Computed values

We ran DFT (PBEsol) on Nb2ZnN [P63/mmc] and found that its elastic shear modulus is 93 GPa and its E-modulus is 239 GPa.
We ran DFT (r2SCAN) on Co4Cr2O9 [P321] and found that its elastic shear modulus is 149 GPa and its E-modulus is 375 GPa.
We ran DFT (r2SCAN) on sodium hafnate [C2/m] and found that its elastic shear modulus is 62 GPa and its E-modulus is 153 GPa.
We ran r2SCAN+rVV10 on Sn2TeSe [P21/c] and found that its elastic shear modulus is 16 GPa and its E-modulus is 41 GPa.
We ran DFT (r2SCAN) on Cu4Te5Se [Pmmn] and found that its elastic shear modulus is 14 GPa and its E-modulus is 38 GPa.
When Sc3Hf4Ir4Pt3Sb7 [R3m] is calculated with DFT (r2SCAN), the elastic shear modulus is 70 GPa and the E-modulus is 182 GPa.
We ran DFT (r2SCAN) on K2NaPO4 [Pnma] and found that its elastic shear modulus is 21 GPa and its E-modulus is 54 GPa.
We ran DFT (r2SCAN) on lutetium pyrogermanate [C2/m] and found that its elastic shear modulus is 56 GPa and its E-modulus is 148 GPa.
When Hf2Si3 [I-4m2] is calculated with r2SCAN+rVV10, the elastic shear modulus is 105 GPa and the E-modulus is 255 GPa.
When Ni(NO3)2 [Pa-3] is calculated with r2SCAN+U, the elastic shear modulus is 19 GPa and the E-modulus is 50 GPa.
We ran DFT (r2SCAN) on RbTaN2 [Fd-3m] and found that its elastic shear modulus is 31.6 GPa and its E-modulus is 86.5 GPa.
We ran r2SCAN+rVV10 on KNbTe2 [P63/mmc] and found that its elastic shear modulus is 32 GPa and its E-modulus is 79 GPa.